Computed values

crystal & space group & functional & result \\
\hline
Mg2Pd2Au & Cmc21 & r2SCAN & L* 82; a* coordinate in CIELAB color space 5; colour coordinate b* 5; CIELAB chroma 7 \\
AgCuSe & Pnma & r²SCAN + spin-orbit coupling & spin splitting of the valence band 0.00 meV; VB spin-splitting coefficient α 0.00 eV Å; magnitude of the conduction-band spin splitting 0.00 meV; k-linear conduction-band spin-splitting coefficient 0.00 eV Å \\
Ba2LuCu3O6 & P4/mmm, No. 123 & r²SCAN shifted to the HSE06 gap & calculated absorption onset energy minus bandgap 0.69 eV; threshold energy for direct absorption of 10 per micrometer 3.71 eV; direct absorption coefficient at 589 nm 0.00 per μm; theoretical maximum power conversion efficiency of a 0.5 μm thick solar cell from direct absorption 2.1 % \\
C28H16Cu2F8N2O10 & P-1, No. 2 & r²SCAN+rVV10 & Bader volume averaged over N sites 12.5 Å³; Bader volume averaged over H sites 5.0 Å³; Bader volume averaged over Cu sites 11.1 Å³; Bader volume averaged over C sites 8.5 Å³; Bader volume averaged over O sites 15.5 Å³; Bader volume averaged over F sites 14.7 Å³ \\
Li3RaSb2 & C2/m, No. 12 & r²SCAN+rVV10 & electron density-of-states effective mass 1.5 mₑ; effective density of states for electrons at T = 300 K 4.5e+19 cm^-3; energy offset of the second conduction band from the first 1.43 eV; hole effective mass 0.57 mₑ; hole density-of-states effective mass 1.2 mₑ; effective density of states in the valence band at 300 K 3.5e+19 cm^-3 \\
C11H20Cl3GaN2 & P-1 & r²SCAN+rVV10 & principal component of the electric field gradient at the gallium site -7.36 ×10²¹ V/m²; η of the EFG at Ga 0.22; modulus of the gallium nuclear quadrupole coupling e²Qq/h 30.4 MHz; highest Ga NQR frequency 15.3 MHz \\
Mg2TcGa3 & R-3m, No. 166 & r2SCAN & ħω_p (intraband, unscreened) 4.11 eV; smallest eigenvalue of the unscreened plasma frequency tensor 3.82 eV; energy of the lowest plasmon mode 15.28 eV; solar absorptance α_s (opaque) 50 %; light transmittance τ_v of a 10 nm layer 27 %; width of the hyperbolic frequency range 0.00 eV \\
U2Co3Si & P63/mmc, No. 194 & r2SCAN & real dielectric function ε_1(633 nm) 2.2; imaginary permittivity ε″ at 633 nm 39 \\
Pd7Pt3Cu2 & P2/m & r2SCAN & worst-axis ρ_0λ 12.4 ×10⁻¹⁶ Ω m²; transport spin polarization 16 % \\
Mg2MnO4 & Cmmm, No. 65 & r²SCAN+U & spacing between the uppermost valence band and the next one of like spin 0.00 eV \\
GaPoI & Pnnm, No. 58 & r²SCAN+rVV10 & occupied I 5p band center relative to the valence band maximum -1.82 eV \\
ErRhGe & Pnma, No. 62 & r2SCAN & Er 5d partial density of states at the Fermi level per eV per Er atom 0.39; Rh 4d partial density of states at the Fermi level per eV per Rh atom 0.36; Ge 4s partial density of states at the Fermi level per eV per Ge atom 0.024; Ge 4p partial density of states at the Fermi level per eV per Ge atom 0.28 \\
BaSr3Mg4 & P4/mmm, No. 123 & r2SCAN & G-modulus 11.4 GPa; Young's modulus (Y) 28.5 GPa; Poisson coefficient 0.25; calculated density 2.71 g/cm^3; K 19.3 GPa; universal elastic anisotropy (A_U) 2.6 \\
MnAuSn & F-43m, No. 216 & r2SCAN & 5p orbital population per Sn atom (occupied states) 3.2; mean energy of the filled tin 5p states measured from the Fermi level -3.10 eV \\
CaPdAs & Pnma & r2SCAN & small-sphere absorption in water over the 400–700 nm range 13 μm²/μm³; small-sphere absorption in water over the 700–1350 nm range 16 μm²/μm³ \\
CaLaMnNbO6 & Pc, No. 7 & r²SCAN+U & C46 0.8 GPa \\